Simulation summary

beta-Si3N4 [P63/m], S on N's site, 2c (on the threefold axis) N site, charge -1 by DFT-HSE06 (remark: its small supercell probably lowers the symmetry) => distance from S to Si (the nearest Si) 2.04 Å, stretching force constant between S and Si (the nearest Si) 17.0 eV/Å², distance from S to Si (the 2nd nearest Si) 2.05 Å, stretching force constant between S and Si (the 2nd nearest Si) 16.0 eV/Å², distance from S to Si (the 3rd nearest Si) 3.08 Å, stretching force constant between S and Si (the 3rd nearest Si) 0.8 eV/Å²